r2SCAN predicts that δ-TiN has a N(E) within ~0.2 eV of E_F of 0.407 states/eV per atom and a Fermi-surface average of v_F of 7.313 10⁵ m/s.

PBEsol predicts that Ti2PtNiSi2 [P21/m] (strained +3.38% in shear between [100] and [010]) (remark: doubtful: the average over energy may be far from the value at the Fermi level itself, and can even change the other way) has a N(E) within ~0.4 eV of E_F of 0.517 states/eV per atom.

PBE+D3(BJ) gives BiVS4 [P2/m] (uniaxially strained by -0.75% along [010]) an a-axis length of 5.275 Å, a b-axis lattice constant of 3.480 Å, a cell length c of 6.589 Å, a D_calc of 5.340 g/cm³, a mean nearest-neighbor separation of 2.417 Å and a minimum first-shell distance around Bi of 2.718 Å.

Measurements on unstrained SiC (4H, P63mc) find a band gap of 3.3 eV (approximate). HSE06@PBE predicts that 4H-SiC [P63mc] (+1.5% biaxial strain in the (0001) plane) has a calculated band gap of 3.13 eV.

r2SCAN gives MgLa2TiO6 [P4/mmm] a calculated minimum direct energy gap of 2.275 eV.

PBE gives Ta5Nb [Pmm2] a N(E) within ~0.2 eV of E_F of 0.992 states/eV per atom.

PBE predicts that ordered Cd0.5Zn0.5O [P3m1] (biaxially strained by +0.75% in the (0001) plane) has a lowest zone-centre optic mode frequency (negative when imaginary) of 68.31 cm⁻¹.

PBE gives AuFeOTe [Cmme] (biaxially strained by -2.25% in the (001) plane) a largest single-site spin moment (m_max) of 3.075 Bohr magnetons, a total energy per atom referenced to zero strain of 10.97 meV atom⁻¹ and an average in-plane normal stress (+ tensile, − compressive) of -4.212 GPa.